{"formula": "Pt3Au2Cu", "sg": "P-3m1", "case": "-1% axial strain in the [1-100] direction", "xc": "EAM (force field)", "lowest q = 0 optical phonon frequency ν_opt (minus sign if imaginary) [cm-1]": 29.76}
{"formula": "MgTi2C", "sg": "R-3m", "xc": "PBEsol", "lowest q = 0 optical phonon frequency ν_opt (minus sign if imaginary) [cm-1]": 118.6}
{"formula": "Nb3W", "sg": "Pm-3n", "case": "applied [001]–[110] shear of +1.12%", "xc": "PET-OMat-S (machine-learned potential)", "lowest q = 0 optical phonon frequency ν_opt (minus sign if imaginary) [cm-1]": 104.4}
{"formula": "VPd2", "sg": "Cmcm", "xc": "MACE-MPA-0 (machine-learned potential)", "lowest q = 0 optical phonon frequency ν_opt (minus sign if imaginary) [cm-1]": 96.93}
{"formula": "Ru3Al2Si", "sg": "Cmmm", "xc": "SevenNet-l3i5 (machine-learned potential)", "lowest q = 0 optical phonon frequency ν_opt (minus sign if imaginary) [cm-1]": 88.46}
{"formula": "AgGaSn2", "sg": "P4/mmm", "xc": "WC", "lowest q = 0 optical phonon frequency ν_opt (minus sign if imaginary) [cm-1]": 42.77}
{"formula": "Rh3ZnGa2", "sg": "P4/mmm", "xc": "PET-OMat-S (machine-learned potential)", "lowest q = 0 optical phonon frequency ν_opt (minus sign if imaginary) [cm-1]": 85.70}
{"formula": "Ti6Mn3Al2Tl", "sg": "Cmmm", "xc": "PET-OMat-S (machine-learned potential)", "lowest q = 0 optical phonon frequency ν_opt (minus sign if imaginary) [cm-1]": 93.01}
{"formula": "Si2GeSn", "sg": "P3m1", "xc": "r²SCAN", "lowest q = 0 optical phonon frequency ν_opt (minus sign if imaginary) [cm-1]": 48.70}
{"formula": "Sc2HfZrN2O4", "sg": "C2", "xc": "PBEsol", "lowest q = 0 optical phonon frequency ν_opt (minus sign if imaginary) [cm-1]": 45.30, "ε∞ (isotropic average)": 6.393, "zero-frequency electronic refractive index (directional average)": 2.528}
{"formula": "Y2AlSi2", "sg": "Immm", "case": "biaxial ε∥ = +0.5%, (001) plane", "xc": "HSE06", "lowest q = 0 optical phonon frequency ν_opt (minus sign if imaginary) [cm-1]": 140.4}
{"formula": "InGaAlP3", "sg": "P3m1", "case": "biaxial ε∥ = +1.5%, (0001) plane", "xc": "r²SCAN", "lowest q = 0 optical phonon frequency ν_opt (minus sign if imaginary) [cm-1]": 60.87, "κl,avg (300 K) [W/mK]": 33.49, "lattice thermal conductivity κ⊥ (normal to c) at 300 K [W/mK]": 38.52, "κL,c(300 K) [W/mK]": 23.44, "isotropic average of the lattice thermal conductivity tensor at 300 K in the absence of isotopic disorder [W/mK]": 34.01}
{"formula": "TiTaCu", "sg": "P4/nmm", "case": "at a pressure of 9 GPa", "xc": "HSE06", "lowest q = 0 optical phonon frequency ν_opt (minus sign if imaginary) [cm-1]": 110.0}
{"formula": "CaSr3S4", "sg": "P4/mmm", "xc": "r²SCAN", "lowest q = 0 optical phonon frequency ν_opt (minus sign if imaginary) [cm-1]": 65.26, "κl,avg (300 K) [W/mK]": 8.181, "lattice thermal conductivity κ⊥ (normal to c) at 300 K [W/mK]": 9.001, "κL,c(300 K) [W/mK]": 6.540, "isotropic average of the lattice thermal conductivity tensor at 300 K in the absence of isotopic disorder [W/mK]": 8.252}
{"formula": "BaPdAgZn", "sg": "R3m", "xc": "MACE-MPA-0 (machine-learned potential)", "lowest q = 0 optical phonon frequency ν_opt (minus sign if imaginary) [cm-1]": 47.09}
{"formula": "BeCd4S5", "sg": "I-4m2", "xc": "PBEsol", "lowest q = 0 optical phonon frequency ν_opt (minus sign if imaginary) [cm-1]": 40.66}